Simulation summary

| Formula | Space group | Method | Reflectance at 450 nm [%] | Reflectance at 550 nm [%] | Reflectance at 633 nm [%] | Reflectance at 650 nm [%] |
|---|---|---|---|---|---|---|
| TiTaWRh intermetallic | F$\bar{4}$3m, No. 216 | r2SCAN | 63 | 69 | 60 | 58 |
| HfTi$_{2}$Mo intermetallic | Immm, No. 71 | r2SCAN | 54 | 55 | 52 | 53 |
| Nb$_{2}$RuPd intermetallic | P4/mmm, No. 123 | r2SCAN | 61 | 64 | 64 | 63 |
| strontium calcium silicide SrCa$_{2}$Si$_{6}$ | C2/m, No. 12 | r2SCAN | 40 | 45 | 43 | 43 |
| titanium tantalum indium carbide TiTa$_{3}$In$_{2}$C$_{2}$ | P3m1, No. 156 | r2SCAN | 48 | 44 | 47 | 48 |
| La$_{3}$Pd$_{8}$Cu intermetallic | R3m, No. 160 | r2SCAN | 50 | 53 | 52 | 54 |
| scandium zirconium phosphide Sc$_{4}$ZrP$_{5}$ | Immm, No. 71 | r2SCAN | 40 | 41 | 39 | 39 |
| Rh7Ge | Fm-3m | r2SCAN | 69 | 75 | 77 | 77 |